Calculated properties

AgTaWO₆ (Ima2, no. 46) by HSE06 => computed energy gap 3.84 eV
CoAl6Sn2 (P-62m) by r²SCAN => computed energy gap 0.00 eV